Computed values

When GaCl [C2/m] is calculated with r2SCAN+rVV10, the electron effective mass is 0.54 m_e.
When BaSnI [P$\bar{3}$m1] is calculated with vdW-DF-cx, the cell volume per atom is 41 Å³ per atom.
When STF-type SiO2 at 355 K and 6 bar (5% Cl2 in N2, emptied to 0.02 bar) is calculated with VASP (PBE-D3), the working capacity ΔN is 0.716 mmol/g.
We ran r²SCAN on the O$_{i}$ defect in LuCu$_{2}$InO$_{4}$ [R$\bar{3}$m] and found that its E$_{bind}$ (single O interstitial) is 0.86 eV, its ΔV$_{rel}$(O_i) is 1.1 Å3, its M$_{tot}$(host cell + one O atom) − M$_{tot}$(host cell) is 2 μB and its absolute value of the volume change upon addition of a single oxygen atom is 1.1 Å3.